Simulation summary

| formula | symmetry | method | formation energy per atom [eV atom⁻¹] |
|---|---|---|---|
| Sc10Ge3Sb3 | P-62m | r²SCAN | -0.92 |
| ScPS | P4/nmm | r²SCAN | -1.55 |